formula, system, functional, remark, +1/0 CTL referenced to the 4H-SiC VBM [eV], 0/-1 CTL referenced to the 4H-SiC VBM [eV]
near-interface H interstitial in nitrided SiO2/4H-SiC on the polar faces, "1.1 Å into the a-SiO2 film from interface 1 (Si-polar 4H-SiC(0001) in contact with nitrided SiO2), 1-fold C-coordinated at charge +2, 1-fold Si-coordinated at charge -1", r²SCAN, one site in one model; the same calculation in HSE06 missed its lab check, 1.37, 1.69